compound  symmetry  case  measured  method  remark  ionization potential [eV]
Al1 Co1 La2 O6(11-20) surface  R-3, no. 148  d_slab = 8.0 Å  -  r2SCAN  -  5.55
In5 N1 P2 Sb2(11-20) surface  R3m, no. 160  d_slab = 6.3 Å  -  HSE06  doubtful: the cells may differ in a second way, such as a distortion that only some of them made, so their differences needn't come from the stated change  5.26
PtSe2 (platinum diselenide)  R-3m, no. 166  2D slab, 5 layers thick  -  r2SCAN+rVV10  -  5.18
In2 Mn1 S6 Zr2(010) surface  C2/m, no. 12  d_slab = 10.9 Å  -  PBEsol  not the ground state  4.97
Cl2 H1 Tl1  P21/m, no. 11  2D slab, 1 layer thick  -  LDA  -  6.66
Hf1 P2 Sr1(11-20) surface  R3m, no. 160  d_slab = 7.6 Å  -  r2SCAN+SOC  -  3.62
TlCu3Se2  C2/m  (100) surface, 13.8 Å film  -  HSE06  -  4.34
Ga4 In2 Se1 Te5  Cm, no. 8  2D slab, 1 layer thick  -  HSE06+D3(BJ)  doubtful  5.50
Cs2PdH2  Pnnm  (001) surface, 8.1 Å film  -  r2SCAN  -  2.92
Cs1 Rh1 Se2(11-20) surface  R3m, no. 160  d_slab = 7.8 Å  -  PBEsol  -  3.21
In3Ga3S2Te4  Cm  sheet, 1 layer  -  HSE06+D3  -  5.79
F1 La1 O3 Se1(001) surface  P21/m, no. 11  d_slab = 13.4 Å  -  r2SCAN+D3(BJ)-ATM  -  5.60
Cs2AgAuCl6  I4/mmm  (100) surface, 7.2 Å film  -  PBEsol  -  6.31
As1 F5 Fr2 O1(100) surface  I4mm, no. 107  d_slab = 6.4 Å  -  TASK  -  5.78
Ca1 Mg1 P4 Si2(100) surface  I-4, no. 82  d_slab = 6.3 Å  -  TASK  -  5.69
CrBr2 (chromium dibromide)  P42/mnm, no. 136  (001) surface plane, d_slab = 7.5 Å  -  r2SCAN  -  5.62
CaTiO3 (calcium titanium oxide)  R-3, no. 148  (10-11) surface plane, d_slab = 13.1 Å  -  PBEsol  -  5.13
S6 Sn2 Te1  P-31m, no. 162  2D slab, 2 layers thick  -  r2SCAN+D3(BJ)  -  6.21
Cu1 Gd1 O2  -  thin film exposing the (11-20) face, about 7 Å thick, orientation given in the ordered crystal's axes, with cobalt in place of the outermost gadolinium  -  HISS  -  6.24
Ga5 In1 S1 Se5  Cm, no. 8  2D slab, 1 layer thick  -  LDA  doubtful  5.83
I2 O1 Ta1  -  neutral Va_Ta defect in a sheet, 32 atoms/cell  -  HISS  doubtful  5.58
CdBr2 (cadmium(II) bromide)  R-3m, no. 166  2D slab, 3 layers thick  -  MVS  -  7.99
As3 Ga1 In3 P1(11-20) surface  P3m1, no. 156  d_slab = 10.5 Å  -  HISS  -  5.68
Pt1 S4 Se2 Sn2  -  2D slab  -  rev-vdW-DF2  doubtful  6.18
VSe2 (vanadium diselenide)  R3m, no. 160  2D slab, 1 layer thick  -  HSE06+D3  -  6.17
In2Ga2As3Sb  Cm  (010) surface, 8.4 Å film  -  HSEsol  -  5.30
fluorite calcium fluoride(311) surface  -  d_slab = 4.9 Å  CaF2 (Fm-3m): ionisation energy = 11.96 eV (printed as work function, Fermi energy plus half the gap)  HSE06  -  8.05
Br2 H2 O2 Pb1 Sr1(010) surface  Cm, no. 8  d_slab = 8.1 Å  -  PBEsol  -  5.69
Al1 In1 Te3(010) surface  P21/c, no. 14  d_slab = 16.2 Å  -  r2SCAN  doubtful: the cells may differ in a second way, such as a distortion that only some of them made, so their differences needn't come from the stated change  5.72
CsBr3  R-3m  (11-20) surface, 6.4 Å film  -  PBEsol  -  6.55
O6 Sc1 Ta1 Zr1(100) surface  P42nm, no. 102  d_slab = 9.6 Å  -  r2SCAN+D3(BJ)  -  8.02
CuInS2  Pna21  (010) surface, 11.6 Å film  CuInS2 (I-42d): ionisation energy = 5.05 eV  r2SCAN+D3(BJ)  -  5.19